DFT results

AlBNP (P3m1, No. 156), on the lattice of GaBNP; DFT-PBEsol; lowest zone-center optical phonon frequency (negative if imaginary) 181.0 1/cm
Pb2TeO5 (C2/m); SevenNet-l3i5 (machine-learned potential); lowest zone-center optical phonon frequency (negative if imaginary) -40.40 1/cm
Ti₃Mo (Fm3̄m, No. 225); DFT-r2SCAN (remark: doubtful); lowest zone-center optical phonon frequency (negative if imaginary) 140.8 1/cm
antifluorite Mg₂Ge; AM05; lowest zone-center optical phonon frequency (negative if imaginary) 215.5 1/cm
Al2PSb (R3m), -0.5% biaxial strain in the (10-10) plane; DFT-PBEsol; lowest zone-center optical phonon frequency (negative if imaginary) 67.31 1/cm
Li2BiNbO6 (R3); PET-OMAD-S (machine-learned potential); lowest zone-center optical phonon frequency (negative if imaginary) 143.3 1/cm
GaAl₃O₆ (R3, No. 146); DFT-PBE; lowest zone-center optical phonon frequency (negative if imaginary) 203.2 1/cm
Ba₃HfSn₂O₉ (P3̄m1, No. 164); SevenNet-l3i5 (machine-learned potential); lowest zone-center optical phonon frequency (negative if imaginary) 92.57 1/cm